DFT results

1. Ca2Ni12Ge7 (P-6): DFT-HSE06 theoretical band gap 0.00 eV
2. Rb3PrTb2Se6 (C2/m): DFT-HSE06 (remark: 4f levels left out) theoretical band gap 2.67 eV
3. NbO₁₂Rb₂Te₃ (R-3m, rhombohedral): DFT-r2SCAN theoretical band gap 0.00 eV
4. Nd₃O₇Os (Cmcm, orthorhombic): DFT-HSE06 (remark: 4f levels left out) theoretical band gap 2.47 eV
5. O₃₃Ru₁₀Sr₁₁ (P-1, triclinic): DFT-HSE06 theoretical band gap 0.68 eV
6. Cl₂I₄Tl₂Zr (C2/m, monoclinic): DFT-HSE06 theoretical band gap 2.53 eV
7. HNO₃ (P2₁/c, monoclinic): DFT-HSE06 theoretical band gap 5.95 eV
8. Li2SrOs2O7 (I4/mmm): DFT-r2SCAN theoretical band gap 0.76 eV